Computed values

r2SCAN+rVV10//rev-vdW-DF2 gives adsorbed C₂H₅ on the (111) surface of platinum (lateral cell area: 1.29 nm²) an E_form per adsorbate (mean, 7.0 nm⁻², reference states CH₄(g), H₂(g)) of 1.11 eV, an E_form per adsorbate (mean, 7.8 nm⁻², reference states CH₄(g), H₂(g)) of 1.35 eV and an E_form per adsorbate (mean, 9.3 nm⁻², reference states CH₄(g), H₂(g)) of 1.76 eV.
RPBE//rev-vdW-DF2 predicts that an adlayer of atomic F on Ni/Si-terminated NiSi(010) (axes b < a < c) (1.16 nm² cell) (remark: not checked against measurements; the surface itself rearranges; at best metastable in rev-vdW-DF2; may be far too high, as forms that rebuild the surface were set aside) has an integral formation energy per adsorbate at 13.9 nm⁻², referred to gaseous F₂ of -3.38 eV and an integral formation energy per adsorbate at 14.7 nm⁻², referred to gaseous F₂ of -3.24 eV.
optB88-vdW//rev-vdW-DF2 predicts that an adlayer of RhCp on Rh(211) (lateral cell area: 1.78 nm²) (remark: not checked against measurements; lies above a mixture of thinner and denser layers in rev-vdW-DF2) has a ΔEf per adsorbate at 3.9 nm^-2 vs. Rh(s), CH₄(g), H₂(g), mean of 4.70 eV.
r2SCAN+rVV10//rev-vdW-DF2 gives an adlayer of atomic F on Al/Rh-terminated RhAl(110) (1.01 nm² cell) (remark: not checked against measurements) an integral formation energy per adsorbate at 1.0 nm⁻², referred to gaseous F₂ of -3.70 eV, an integral formation energy per adsorbate at 4.0 nm⁻², referred to gaseous F₂ of -3.87 eV, an integral formation energy per adsorbate at 5.9 nm⁻², referred to gaseous F₂ of -3.82 eV and an integral formation energy per adsorbate at 7.9 nm⁻², referred to gaseous F₂ of -3.79 eV.